A bromine substitutional on arsenic in zincblende GaAs (F-43m, No. 216) was studied in DFT (r2SCAN), where its Bader charge of the Br atom in charge state +2 equals -0.57 e, its Bader charge of the Br atom in charge state +1 equals -0.56 e and its Bader charge of the Br atom in charge state 0 equals -0.60 e.
Within DFT (r2SCAN), a bromine substitutional on oxygen in GaInZnO4 (R3m, No. 160) (on the 3a site with 1 Ga + 3 Zn neighbours at a mean 1.98 Å) is found to have a Bader charge of the Br atom in charge state +1 of -0.54 e.
Within r2SCAN+rVV10, a bromine substitutional on selenium in As2Se3 (C2/m, No. 12) (on the 4i site with 3 As neighbours at a mean 2.62 Å) is found to have a Bader charge of the Br atom in charge state +1 of -0.47 e and a Bader charge of the Br atom in charge state -1 of -0.45 e.
A bromine substitutional on selenium in GeAsSe (Pnna, No. 52) was studied in r2SCAN+rVV10, where its Bader charge of the Br atom in charge state +1 equals -0.39 e and its Bader charge of the Br atom in charge state -1 equals -0.47 e.
A bromine substitutional on arsenic in zincblende AlAs was studied in DFT (r2SCAN), where its Bader charge of the Br atom in charge state +2 equals -0.88 e, its Bader charge of the Br atom in charge state +1 equals -0.88 e and its Bader charge of the Br atom in charge state 0 equals -0.89 e.
Bromine at a substitutional site in trigonal Te (P3121, No. 152) was studied in r2SCAN+rVV10, where its Bader charge of the Br atom in charge state +1 equals -0.47 e, its Bader charge of the Br atom in charge state 0 equals -0.47 e and its Bader charge of the Br atom in charge state -1 equals -0.48 e.
A bromine substitutional on oxygen in polar orthorhombic HfO2 (Pca21, No. 29) (on the 4a site with 3 Hf + 1 O neighbours at a mean 2.21 Å) was studied in DFT (r2SCAN), where its Bader charge of the Br atom in charge state +1 equals -0.58 e.